DFT results

When the pre-reactive complex for gas-phase ligand exchange between MoO2(CH3)Br and Al(CH3)3 to form MoO2(CH3)2 and Al(CH3)2Br (in the singlet electronic state) is calculated with r2SCAN-D4//ωB97X-D3(BJ) (remark: not checked against measurements), the H(298 K) − ΣH(free reactants, 298 K) is -79.2 kJ mol⁻¹.
We ran PW6B95-D3(BJ)//ωB97X-D3(BJ) on the reactant complex of the gas-phase protolysis Ta(CH3O)3(NH2)2 + NH3 → Ta(CH3O)2(NH2)3 + CH3OH (singlet) (remark: not checked against measurements) and found that its H(298 K) − ΣH(free reactants, 298 K) is -34.5 kJ mol⁻¹.
When the product complex of the gas-phase ligand exchange Co(Me-amd)2 + Zn(C2H5)2 → Co(Me-amd)(C2H5) + Zn(Me-amd)(C2H5) (quartet; Me-amd: N,N'-dimethylacetamidinate) is calculated with ωB97M-V//ωB97X-D3(BJ) (remark: not checked against measurements), the H(298 K) − ΣH(free reactants, 298 K) is -81.5 kJ mol⁻¹.
When the product complex of the gas-phase protolysis Ru(Me-amd)2(CO)2 + (CH3)2NNH2 → Ru(CH3N(CH3)NH)(Me-amd)(CO)2 + HMe-amd (singlet; HMe-amd: N,N'-dimethylacetamidine, Me-amd: N,N'-dimethylacetamidinate) is calculated with r2SCAN-D4//ωB97X-D3(BJ) (remark: not checked against measurements), the H(298 K) − ΣH(free reactants, 298 K) is -35.8 kJ mol⁻¹.
When an intermediate of the gas-phase ligand exchange TaCp(CO)4 + AlCl3 → TaCl(CO)4 + AlCpCl2 (spin multiplicity 1, containing both the breaking and the forming bonds) is calculated with ωB97M-V//ωB97X-D3(BJ) (remark: not checked against measurements), the H(298 K) − ΣH(free reactants, 298 K) is 16.2 kJ mol⁻¹.
When the pre-reactive complex for gas-phase ligand exchange between AlH(CH3)Cl and BH3 to form AlH2Cl and BH2CH3 (in the singlet electronic state) is calculated with PBE0-D3(BJ)//ωB97X-D3(BJ) (remark: not checked against measurements), the H(298 K) − ΣH(free reactants, 298 K) is -178.2 kJ mol⁻¹.
We ran r2SCAN-D4//ωB97X-D3(BJ) on the product complex of the gas-phase ligand exchange Mo((CH3)3CN)2Cl2 + Al(CH3)3 → Mo((CH3)3CN)2(CH3)Cl + Al(CH3)2Cl (in the singlet electronic state) (remark: not checked against measurements) and found that its H(298 K) − ΣH(free reactants, 298 K) is -143.3 kJ mol⁻¹.
We ran PBE0-D3(BJ)//ωB97X-D3(BJ) on the prereaction complex for gas-phase formation of NiF2 and HCl from NiClF and HF by protonolysis (multiplicity = 3) (remark: not checked against measurements) and found that its H(298 K) − ΣH(free reactants, 298 K) is -52.4 kJ mol⁻¹.
We ran r2SCAN-D4//ωB97X-D3(BJ) on the reactant complex of the gas-phase oxidative addition MoHCp(CO)2 + SiH2Cl2 → MoH(SiH2Cl)CpCl(CO)2 (in the singlet electronic state) (remark: not checked against measurements) and found that its H(298 K) − ΣH(free reactants, 298 K) is -165.6 kJ mol⁻¹.
When the product adduct in the gas-phase ligand-exchange reaction of W(CH3)6 with BH3 to give WH(CH3)5 and BH2CH3 (in the singlet electronic state) is calculated with PBE0-D3(BJ)//ωB97X-D3(BJ) (remark: not checked against measurements), the H(298 K) − ΣH(free reactants, 298 K) is -161.5 kJ mol⁻¹.
We ran r2SCAN-D4//ωB97X-D3(BJ) on the product complex of the gas-phase protonolysis Al(N(CH3)2)3 + CH3SH → Al(N(CH3)2)2(CH3S) + HN(CH3)2 (in the singlet electronic state) (remark: not checked against measurements) and found that its H(298 K) − ΣH(free reactants, 298 K) is -134.0 kJ mol⁻¹.
When the reactant complex of the gas-phase oxidative addition Cu(hfac) + N2H4 → Cu(hfac)(NH2)2 (singlet; hfac: hexafluoroacetylacetonate) is calculated with PBE0-D3(BJ)//ωB97X-D3(BJ) (remark: not checked against measurements), the H(298 K) − ΣH(free reactants, 298 K) is -137.8 kJ mol⁻¹.